Q: What does SCAN give for LuRh2PtB (space group P4/mmm)?
A: The volume per atom is 14.3 A^3/atom.

Q: What does B1WC give for sphalerite (zinc sulphide)?
A: The calculated band-gap energy is 3.18 eV.
As measured, it has a band gap of 3.6 eV (β, 0 K).

Q: What does MACE-MPA-0 (machine-learned potential) give for AlInS2 (space group R-3m)?
A: The formation enthalpy is -0.74 eV atom⁻¹.

Q: What does SCAN+rVV10 give for tetragonal V2MoAl (space group P42/mmc)?
A: The calculated band-gap energy is 0.00 eV.

Task: estimate the r2SCAN result for Ca2Ti2SnSiO10 (space group C2) (+2.25% biaxial strain in the (010) plane, other dimensions held) (remark: without LO-TO splitting).
Answer: highest phonon wavenumber at q = 0 (without LO–TO splitting) 903 cm^-1

Q: What does PBEsol give for Cd7Se6Te (space group R3m)?
A: The K0 is 50 GPa.

Q: What does PBEsol give for RhNiAl2 (space group Cmmm)?
A: The calculated band-gap energy is 0.00 eV.

Q: What does Stillinger-Weber (force field) give for rhombohedral ordered Cd0.2Hg0.4Zn0.4Se (space group R3m)?
A: The G_VRH is 24.14 GPa, the polycrystalline Young's modulus (Hill) is 63.61 GPa, the elastic stiffness c11 is 100.9 GPa, the elastic stiffness c12 is 44.25 GPa, the elastic stiffness c13 is 36.92 GPa and the elastic stiffness c33 is 86.88 GPa.